Calculated properties

| Formula | System | Method | Remark | Result |
|---|---|---|---|---|
| unpassivated GaAs(110) surface | etch step *GaCl2 + Cl2(g) → *GaCl2-Cl + Cl (on 1 As), where Cl is shared with Ga (Cl2 splitting its Cl-Cl bond; once the site has reacted with 2 Cl2), 1.35 nm² surface cell | transition-state theory on rev-vdW-DF2//r2SCAN+rVV10 | not checked against measurements; a barrierless path may exist; a higher saddle may lie on the way; a lower path may exist; the molecule first splits at other atoms; the saddle covers only a later part of the step | common logarithm of the barrier-crossing rate coefficient in s⁻¹ from the beginning of the reaction path at 25 °C 8.8; common logarithm of the barrier-crossing rate coefficient in s⁻¹ from the beginning of the reaction path at 250 °C 10.5; common logarithm of the barrier-crossing rate coefficient in s⁻¹ from the beginning of the reaction path at 600 °C 11.3 |
| β-Si<sub>3</sub>N<sub>4</sub>(0001) slab capped with 6.0 NH<sub>2</sub>/nm² and 6.0 NH/nm² | etch step (*N)2(*NH)TiF + HF(g) + H2O(g) → (*N)2TiF2···*NH2 + H2O(g) (HF adding across the Ti-N back bond (to *NH), with H2O as the proton's relay; Ti in place of the reacting Si atom), 1.50 nm² surface cell | transition-state theory on rev-vdW-DF2//r2SCAN+rVV10 | r2SCAN+rVV10 missed its lab check on barriers; a lower path may exist | log10 of the elementary-step rate constant in s⁻¹ from the adsorbed state at T = 25 °C -3.1; log10 of the elementary-step rate constant in s⁻¹ from the adsorbed state at T = 250 °C 3.8; log10 of the elementary-step rate constant in s⁻¹ from the adsorbed state at T = 600 °C 7.5 |
| hydroxylated cubic bixbyite In<sub>2</sub>O<sub>3</sub>(111) with 3.4 bridging OH groups per nm² | reaction O-H* + SnBr4 → O-SnBr3* + HBr (first ligand exchange), 1.78 nm² surface cell | transition-state theory on r2SCAN+rVV10 | this method missed its lab check on barriers; a lower path may exist; the products lie above the transition state; the saddle may be that of another motion | log10(k/s⁻¹) from an intermediate at 100 °C -10.4; log10(k/s⁻¹) from an intermediate at 200 °C -5.4; log10(k/s⁻¹) from an intermediate at 300 °C -2.1; log10(k/s⁻¹) from an intermediate at 400 °C 0.2 |
| Ru(10-10) with 1.1 Cl per nm² on its terrace | etch step *RuO + *Cl → RuOCl(g) (the Ru is an adatom, and takes Cl from the terrace), 0.92 nm² cell | transition-state theory on r2SCAN+rVV10 | not checked against measurements; r2SCAN+rVV10's magnetism here may be an artefact; the products lie above the transition state; the saddle may be that of another motion | log10 of the first-order rate constant k (s⁻¹) for crossing the barrier at 25 °C 5.3; log10 of the first-order rate constant k (s⁻¹) for crossing the barrier at 250 °C 8.5; log10 of the first-order rate constant k (s⁻¹) for crossing the barrier at 600 °C 10.1 |
| H-terminated Ge(111) (one H per surface Ge atom) | etch step (*Ge)GeCl3 → *GeCl + GeCl2(g) (GeCl2 leaving; once the site has reacted with 2 HCl), 1.25 nm² surface cell | transition-state theory on HSE06-D3(BJ)//r2SCAN+rVV10 | r2SCAN+rVV10 missed its lab check on barriers | log₁₀[k(25 °C)/s⁻¹] for the barrier-crossing step -3.6; log₁₀[k(250 °C)/s⁻¹] for the barrier-crossing step 3.7; log₁₀[k(600 °C)/s⁻¹] for the barrier-crossing step 7.7 |
| bare anatase TiO2(101) | reaction SiH3* → SiH2* + H* (further dissociation; following SiH3(NiPr2) → SiH3* + NiPr2*; the grafted Si is bonded to one O of the surface), 1.16 nm² cell | transition-state theory on HSE06-D3(BJ)//r2SCAN+rVV10 | not checked against measurements | base-10 logarithm of the barrier-crossing rate constant in s⁻¹ at 100 °C 0.1; base-10 logarithm of the barrier-crossing rate constant in s⁻¹ at 200 °C 2.7; base-10 logarithm of the barrier-crossing rate constant in s⁻¹ at 300 °C 4.4; base-10 logarithm of the barrier-crossing rate constant in s⁻¹ at 400 °C 5.6 |
| otherwise clean GaN(10-10), one Si in the nearest like top site (not bonded to the site) | reaction CH3* + H* → CH4(g) (recombinative desorption) at two bonded surface atoms (Ga-CH3 and N-H), 1.32 nm² surface cell | transition-state theory on rev-vdW-DF2//r2SCAN+rVV10 | r2SCAN+rVV10 missed its lab check on barriers | base-10 logarithm of the barrier-crossing rate constant in s⁻¹ at 700 °C 1.8; base-10 logarithm of the barrier-crossing rate constant in s⁻¹ at 900 °C 3.7; base-10 logarithm of the barrier-crossing rate constant in s⁻¹ at 1100 °C 5.1 |
| otherwise H-covered Si(001)-2×1 | reaction GeH3SiH3(g) → GeH2SiH3* + H* (dissociative adsorption) at the two atoms of one dimer (bare Si and bare Si), 2.36 nm² cell | transition-state theory on HSE06-D3(BJ)//r2SCAN+rVV10 with a ωB97M-V cluster correction | r2SCAN+rVV10 missed its lab check on barriers | log10 surface reaction rate constant (s⁻¹, from the adsorbed state, 800 °C) 10.9; log10 surface reaction rate constant (s⁻¹, from the adsorbed state, 1000 °C) 11.2 |